DFT results

Calculations on the band of the bend of OH bonded to two Hf (mixed with the skeletal bend at OH bonded to two Hf; antisymmetric Hf-O stretch of OH bonded to two Hf; the 5th highest in wavenumber of 5 such; one mode per cell) at the reacting site after the step O-H* + HfCl4 → O-HfCl3* + HCl on hydroxylated monoclinic HfO2(001), with 7.6 bridging OH per nm² (1.1 nm² cell) with r2SCAN+rVV10 (remark: not checked against measurements; the product may have lower forms; less sure, as it couples to atoms that were held) yield an infrared intensity I$_{⊥}$ (per cell, field perpendicular to the surface plane) of 3.4 km/mol.

Calculations on HF-adsorbed α-cristobalite SiO$_{2}$(101) (4.9 molecules/nm² on a surface already bearing 4.9 F/nm²) (1.63 nm² cell) with HSE06//r2SCAN+rVV10 (remark: a rebuilt layer, which a real surface needn't reach) yield a vacuum level shift relative to the unmodified surface, referenced to the electrostatic potential deep in the slab of -0.43 eV.

With RPBE//r2SCAN+rVV10, we obtain for the etch step (*Si)3Si• + HCl(g) → (*Si)3SiCl + H(g) (the dangling bond taking Cl from HCl) on H-terminated Si(111) (one H per surface Si atom) (1.15 nm² cell) (remark: not checked against measurements) an E$_{ads}$ = E(surface + reactant) − E(surface) − E(reactant) of -0.03 eV, an E(separated products) − E(separated reactants) of 0.58 eV, a final-state energy relative to the separated reactants (products still adsorbed) of 0.61 eV and a desorption energy E$_{des}$ of the volatile product of -0.03 eV.

With rev-vdW-DF2, we obtain for Hf in place of one Mo atom 0.6 Å below the Si-terminated Mo3Si(110) surface (remark: this method missed its lab check on pure metals) a Hf_Mo defect formation energy with chemical potentials from solid Hf and solid Mo of -1.12 eV and a segregation energy relative to the equivalent site 4.1 Å below the surface (negative if this site is favored) of -0.97 eV.

Calculations on B3-type GaN with In at 33.3% cation-site occupancy (stress-free, one quasi-random Ga32In16N48 cell) with r2SCAN+rVV10 yield a Bader charge of Ga (average) of 1.65 e, a Bader charge of In (average) of 1.54 e and a Bader charge of N (average) of -1.61 e.

With r2SCAN+SOC + Boltzmann transport with a constant relaxation time, we obtain for LaCu$_{2}$Ge$_{2}$ [I4/mmm] (r2SCAN structure) (remark: the same calculation in r2SCAN missed its lab check on Hall coefficients for a constant mean free path) an ordinary low-field Hall coefficient R$_{H}$ for B ∥ a at 295 K (negative for electrons) of 3.11 ×10⁻¹⁰ m³/C, an ordinary Hall coefficient R$_{0}$ in the low-field limit (T = 295 K, H ∥ c, negative for electrons) of 0.401 ×10⁻¹⁰ m³/C and a low-field ordinary Hall constant at 295 K, averaged over field directions (positive if hole-like) of 2.21 ×10⁻¹⁰ m³/C.

Calculations on the aqueous cleavage of the Si-Si bond of SiH2(OH)-Si(SiH3)3 (a cluster model of silicon) by F⁻ (3 further explicit waters, etchant at 1 mol/L, associative path) with ωB97M-V/SMD//B3LYP-D4 (remark: this method missed its lab check) yield an electronic energy of the post-reaction complex with respect to the separated reactants of -117.1 kJ/mol.

With r2SCAN on HSE06 geometries, we obtain for a carbon interstitial in beta-Si$_{3}$N$_{4}$ (charge 0, spin 1, about Cs symmetry, nucleus: N with 3 Si at 1.71 to 1.73 Å, 3.92 Å from the atom with the most spin) a ¹⁴N quadrupole coupling constant e²qQ/h of -2.35 MHz and an integrated spin magnetization in the atom's Voronoi volume of 0.016 electrons.